Simulation summary

- Hf2Zr4BC3 (space group C2): r²SCAN mean distance from C to its 6 nearest neighbours 2.327 Å, mean distance from B to its 6 nearest neighbours 2.377 Å
- monoclinic B1 C1 Y10 (space group #12): GGA-PBEsol mean distance from C to its 6 nearest neighbours 2.441 Å, mean distance from B to its 6 nearest neighbours 2.544 Å